## V5In (Cmmm)
LDA results
V/N: 13.8 A^3/atom

## elpasolite Cs2AgBiBr6, +2.4% (001) biaxial strain
SCAN results
effective mass of electrons: 0.29 m_0

## tetragonal NaTaF6 (P42/mcm), sheared by +6.75% between the [001] and [110] axes
r2SCAN results
theoretical Eg: 6.83 eV

## triclinic La2AgAuO4 (P-1), under uniaxial strain of +2% in the [010] direction
PBEsol results
hole effective mass (harmonic mean over directions): 0.746 m_0
strain energy: 1.732 meV per atom
uniaxial stress σ (positive in tension): 1.638 GPa

## monoclinic Sn2ZnO3 (P21/m)
B3PW91 results
theoretical minimum direct band gap: 1.827 eV

## trigonal MoReS4 (P-3m1)
rev-vdW-DF2 results
DOS within ~0.4 eV of EF: 0.562 states/eV per atom

## tetragonal TiS2 (P42/nmc)
HLE17 results
theoretical minimum direct band gap: 1.604 eV

## orthorhombic Sc3HfN4 (Cmmm), ε = -3% along [001], all other strain components zero
r2SCAN results
average nearest-neighbour interatomic distance: 2.215 angstrom
minimum first-shell distance around N: 2.200 angstrom
longest center-to-vertex distance in the N coordination polyhedron: 2.283 angstrom

## orthorhombic Ge2N2O (Cmc21), under uniaxial strain of +2% in the [010] direction
PBEsol results
lowest q = 0 optical phonon frequency ν_opt (minus sign if imaginary): 138.7 cm⁻¹
direction-averaged optical dielectric constant: 4.102
orientationally averaged refractive index in the long-wavelength limit: 2.025
observed: Ge2N2O (phase not stated): refractive index 1.8 (film, GeO2 layer nitrided by long ammonia anneal)

## rhombohedral TiSHCl (R3m), +0.8% (0001) biaxial strain
rVV10 results
hole effective mass (harmonic mean over directions): 1.292 m_0
strain energy: 1.302 meV per atom
mean biaxial stress (tension positive): 1.710 GPa

## SrTl2P2 (P63/mmc)
LAK results
R at 589 nm: 42.40 %
refractive index n (λ = 589 nm): 3.616
absorption index k at 589 nm: 1.950
refractive index n (λ = 193 nm): 1.042
absorption index k at 193 nm: 2.115

## rhombohedral CsNaInBi (R3m)
HSE06 results
theoretical minimum direct band gap: 0.987 eV
hole effective mass (harmonic mean over directions): 0.359 m_0

## Pt4NiAg (P4/mmm), no spin
r2SCAN results
theoretical Eg: 0.00 eV

## Mn2Fe3Al4 (P-3m1), at 12 GPa
mBEEF results
remark: doubtful: the cells may be in different spin or electronic states, so their differences needn't come from the stated change
DOS within ~0.2 eV of EF: 0.590 states/eV per atom
near-EF spin polarization: -32.59 %
highest spin moment of any atom: 2.379 μB

## monoclinic C10H6O6 (C2/c), external pressure of 0.5 GPa
rVV10 results
remark: without LO-TO splitting
highest Γ-point phonon frequency: 3223 cm⁻¹

## monoclinic RuO4 (C2/c), biaxially strained by +2% in the (001) plane, cell otherwise fixed
LDA results
effective mass of electrons: 2.26 m_0